Simulation summary

1. amorphous La2Hf2O7, reaction La-O + NH3 → La-NH2 + H-O of one molecule with one La-O bond, at one 2.55 Å bond picked as typical, with the attacked La bonded to 8 O, and the leaving O to 1 Hf and 3 La at angles of 101°, 111° and 115° to the bond, with the molecule beside it, before it reacts: r2SCAN+rVV10 (remark: a learned potential made the glass; other bonds change too) attacked-La Bader charge 2.15 e, QTAIM charge of the leaving O atom -1.36 e, partial charge (Bader) on the molecule's N -1.45 e, net Bader charge on the transferring H 0.44 e
2. amorphous-phase La2O3, reaction La-O + HCl → La-Cl + H-O of one molecule with one La-O bond, representative La–O bond of 2.41 Å, attacked La 6-coordinated by O, leaving O bonded to 4 La at 95°, 98° and 110° to the bond, pristine glass before the molecule arrives: r2SCAN+rVV10 (remark: a learned potential made the glass) attacked-La Bader charge 2.06 e, QTAIM charge of the leaving O atom -1.40 e